Simulation summary

Q: What does revPBE give for Cl replacing O (Cl$_{O}$) in calcite lutetium borate [R$\bar{3}$c] (x_Cl = 5.56%)?
A: The total spin magnetic moment of the cell is 1 μ_B.

Task: estimate the PBEsol result for the (11$\bar{2}$0) surface plane of CdZnSe$_2$ (cadmium zinc selenide) [R3m] (4.1 Å slab).
Answer: ionisation energy 5.78 eV

Task: estimate the PBEsol result for the (110) surface plane of L10 PdPt (17.5 Å slab).
Answer: workfunction 5.50 eV

Task: estimate the PBE result for a (11$\bar{2}$0) slab of MgZn$_4$S$_5$ (magnesium zinc sulfide) (~8 Å thick, indexed on the ordered crystal's axes, outermost S replaced by Te).
Answer: ionisation energy 5.58 eV

Task: estimate the rev-vdW-DF2 result for Cu$_2$ZnSnSe$_3$S [P1].
Answer: formation energy referenced to the I$\bar{4}$ phases of Cu$_2$ZnSnS$_4$ and Cu$_2$ZnSnSe$_4$ 2.553 meV per atom

Q: What does r2SCAN give for Nb$_2$Mo$_2$Se$_3$S$_3$ [Pm]?
A: The density is 6.314 g/cc, the average nearest-neighbor distance ⟨d$_{NN}$⟩ is 2.461 Å, the cell parameter a is 6.413 Å, the length of lattice vector b is 3.345 Å, the lattice constant c is 9.023 Å and the lattice parameter β (conventional cell) is 105.1 deg.

Q: What does PBE give for the (001) surface of karrooite (MgTi2O5) [Cmcm] (15.0 Å film)?
A: The ionisation energy is 6.12 eV.

Task: estimate the PBE result for Al replacing Sn (Al$_{Sn}$) in SnSi$_3$ (tin silicide) [C2/m] (on 1 of 8 sublattice sites).
Answer: substitution energy -0.50 eV

Q: What does PBE give for Ti$_2$CrMo$_3$N$_6$ (titanium chromium molybdenum nitride) [P$\bar{3}$1m]?
A: The cell volume per atom is 9.6 Å^3/atom.

Task: estimate the PBE result for AgZn$_2$InSe$_4$ (silver zinc indium selenide) [P1].
Answer: cell parameter a 4.168 Å, length of lattice vector b 7.270 Å and lattice constant c 7.314 Å

Task: estimate the PBE result for Si$_2$CGe [R3m].
Answer: cell parameter a 3.556 Å and lattice constant c 17.74 Å

Task: estimate the rSCAN result for the (010) surface plane of TaVO$_5$ (tantalum vanadium oxide) [P2$_1$/m] (3.7 Å slab).
Answer: ionisation energy 7.23 eV

Q: What does WC give for Ti replacing vanadium (Ti$_{V}$) in wakefieldite (yttrium orthovanadate) (on 1 of 6 sublattice sites)?
A: The total spin magnetic moment of the cell is 1 μ_B and the highest spin magnetic moment among all atomic sites is 0.169 μ_B.

Q: What does mBJ give for HgZn3S2Se2 [P1]?
A: The computed bandgap energy is 1.98 eV.

Task: estimate the PBE result for the (110) surface of HfWTe8 [P422] (9.3 Å film).
Answer: specific surface energy 0.13 J/m2

Task: estimate the PBE+D3(BJ) result for a nanosheet of FeOCl-type titanium nitride bromide (1 monolayer).
Answer: electron affinity 5.62 eV